Simulation summary

At the r2SCAN (on a learned potential's structure) level, a (10-11) grain boundary in ruthenium with carbon occupying interstice 3 and replacing the host atom at the spacious site shows a GB resistance-area product (RA) of 1.010 fΩ m². At the PET-MAD (a learned potential) level, a Σ7 twist (0001) grain boundary in Ru with O in hole 1 and S for its tight atom shows a per-defect segregation energy of -0.925 eV, a grain boundary formation energy of 0.424 J/m2 and a grain-boundary free volume of 0.516 Å.